DFT results

With r2SCAN+U, we obtain for F4 Na2 Ni1 in Pbam, orthorhombic a formation energy per atom of -2.71 eV/atom.

With a learned potential, we obtain for Na3PO4 (tribasic sodium phosphate) in Pmn2_1, orthorhombic a MLIP-relaxed energy of the most stable alternative polymorph from a structure search relative to the MLIP-relaxed crystal of -7 meV per atom.